Simulation summary

| crystal | space group | case | theory | remark | result |
|---|---|---|---|---|---|
| bare W(110) | - | reaction Mo(C6H6)2 → C12H11Mo* + H* (by C-H scission) at a full inhibitor layer of acetylacetone (enol) (bound by Hacac → C5H7O2* + ½ H2; 2.7 per nm²), less one molecule per cell,, 1.48 nm² cell | r2SCAN+rVV10 | not checked against measurements; a spectator ligand has slipped on or left its metal; other bonds change too | ΔE‡ (from the adsorbed state) 0.49 eV |
| gaseous RuI4 | - | name: ruthenium tetraiodide | binary-encounter-Bethe (BEB) theory on Hartree-Fock orbitals with an ωB97M-V threshold | not checked against measurements; its ionization threshold is unsure; Hartree-Fock's electronic state may differ from DFT's | maximum total EI cross section 24.8 Å²; electron energy at the peak of the ionisation cross section 57 eV |
| Ru | P6_3/mmc | phosphorus hopping between interstitial positions | RPBE on rescaled r2SCAN geometries | not checked against measurements; the small cell strains the interstitial, raising its energy; the small cell strains the saddle, raising its energy | migration energy for three-dimensional diffusion excluding zero-point energy 0.97 eV; ZPE-corrected 3D migration barrier (ZPE from r2SCAN) 0.95 eV |
| alpha-quartz GeO2 | P3_121 | point defect H(i), charge 0, spin 1/2, about C1 symmetry, nucleus: O with 1 H at 0.98 Å and 1 Ge at 1.78 Å, 2.24 Å from the atom with the most spin | PBEsol on HSE06 geometries | this charge is never the stable one | isotropic hyperfine parameter a for ¹⁷O -195 MHz; b(¹⁷O) in A∥ = a + 2b -11.3 MHz; ¹⁷O NQCC 7.20 MHz; net spin within the atom's Voronoi cell 0.099 electrons |
| short-circuited capacitor of tetragonal P4mm BaTiO3(001) with TiC(001) electrodes | - | 16 cation planes thick, ending in TiO2 below and BaO above, rock-salt TiC strained to fit the film, abrupt single-domain model, polarized away from the top interface | PBEsol with a finer k-mesh on r2SCAN+rVV10 geometries | the same calculation in HSE06 missed its lab check; the electrode is strained by up to 8.2%; sensitive to the k-mesh; carriers spilled into the film in r2SCAN+rVV10, so barriers and fields reflect a pinned band edge, not the interface | n-type SBH (polarization away from the interface) -0.08 eV; electron injection barrier at the electrode to which the polarization points -0.13 eV; hole barrier height for polarization directed away from the interface 1.90 eV; p-type SBH (polarization into the interface) 1.95 eV |
| elementary step SiH2Br* + * → SiHBr* + H* on Mo(321) | - | - | rev-vdW-DF2 | this method missed its lab check; the saddle has no imaginary mode on a rigid slab | E_TS − E_IS, with the adsorbed reactant as initial state 0.00 eV |
| an extra Ti atom in amorphous W2N | - | relaxed from the largest voids, mean over sites | DFT (r2SCAN) | a learned potential made the glass | Ti Bader charge at the local minimum 1.65 e; Bader volume of Ti at its equilibrium site 8.7 Å^3; magnetic moment of Ti at its equilibrium site 0.0 μ_B; shortest Ti–X distance (X = any atom), relaxed geometry 1.98 angstrom |
| polar o-Hf0.5Zr0.5O2 co-doped with cation-site Ga (6.25%) and anion-site F (3.12%) | - | stress-free, one quasi-random Hf15Zr15Ga2O62F2 cell | DFT (LDA) | not checked against measurements | ⟨ε_∞⟩ 5.21 |
| α-cristobalite SiO2(101) with 4.9 single silanols per nm² | - | etch step (*O)3Ti(OH) + HF(g) → (*O)3TiF + H2O(g) (HF replacing OH; Ti in place of the reacting Si atom), 1.63 nm² cell | HSE06-D3(BJ)//r2SCAN+rVV10 | - | calculated HOMO–LUMO gap of the thin slab before the step, including surface states 6.40 eV; slab HOMO energy vs. vacuum before the reaction step -9.17 eV; vacuum-referenced lowest unoccupied eigenvalue of the slab prior to the step -2.77 eV; calculated band gap E_g of the thin slab after reaction (surface states included, any gas-phase product removed) 6.38 eV; vacuum-referenced energy of the slab's highest occupied state after reaction and desorption of any volatile product -9.15 eV; vacuum-aligned lowest unoccupied level of the product slab, free of gaseous products -2.77 eV |
| trivalent silicon defect bonded to two Si atoms and one O atom near the interface of La-doped HfO2/SiO2 on Si(001) | - | 0.5 Å into the Si from interface 1, the upper (001) face of Si against SiO2, total charge 0, reaction: Si• + H2 → Si-H + H | LC-ωPBE | one path at one site in one model; the released atom ends up bonded, not free; may include a change elsewhere in the stack; the same calculation in HSE06 missed its lab check | relative energy of the initial state (zero: separated neutral dangling bond and H2 gas molecule) 0.02 eV; apparent reaction barrier measured from the isolated neutral dangling bond and gaseous H2 0.92 eV; reaction energy from isolated reactants to isolated products 0.78 eV |
| gaseous triethoxyphosphine (P(OEt)3) | - | C atom (bonded to 3 H and C; one of 3 alike), isolated molecule | HSE06 ΔSCF on r2SCAN+rVV10 geometries | - | C 1s core-electron binding energy (CEBE) relative to vacuum after calibration to a single measured line 290.67 eV; E_B(C 1s) − E_B(C 1s of C bonded to 4 H in gas-phase CH4) -0.17 eV |
| gaseous Co(SiH3)(CO)4⁻ | - | doublet, anion of: tetracarbonyl(silyl)cobalt | ωB97X-D3(BJ) | - | largest ∠C–Co–Si 174 degrees |